Fe₅Co₆Al (#71) by DFT-r2SCAN -> formation energy per atom -0.28 eV atom⁻¹
AgHg3InTeS4 (P1) by r²SCAN+rVV10 -> theoretical density 6.75 g/cm^3, energy above the lowest-energy combination of other phases 48 meV/atom, energy of cohesion 2.59 eV atom⁻¹
Pd₃B(001) surface (#63) by DFT-r2SCAN -> surface energy γ 1.24 J m-2
Ru₂AlB₂ (#65) by DFT-r2SCAN -> V/N 10.5 Å^3/atom
TiRu4Ga5 (P-3m1) by DFT-r2SCAN -> magnetic moment 0.00 Bohr magnetons per atom
W₃Mo (#63) by DFT-r2SCAN -> K0 309 GPa
ZnBe₃Se₄ (#31) by r²SCAN+rVV10 -> computed VBM–CBM gap 3.33 eV
Sc3Hf4Co4Cu3Sn3Sb4 (Imm2), (100) surface, no spin by DFT-r2SCAN -> surface energy γ 1.76 J m-2